Computed values

When a surface Hf atom (bonded to 6 O and H; 1.6 Å below the adsorbate-free surface's top heavy atom) beside the adsorbed product of the step O-Hf(NMe2)3* → O-HfH(NMe2)2* + MeN=CH2 (earlier: Hf(NMe2)4 binds at O-H and loses NMe2 as HNMe2) on hydroxylated (1̄11) surface of monoclinic HfO₂ with 2.3 terminal and 2.3 bridging OH groups per nm² (θ = 0.76 nm⁻²) is calculated with PBEsol ΔSCF on r2SCAN+rVV10 geometries (remark: its lab check passed, but had no case like this; the product may have lower forms; less sure for a transition metal in a compound), the ΔBE(Hf 4f7/2) vs. the substrate peak is -0.01 eV.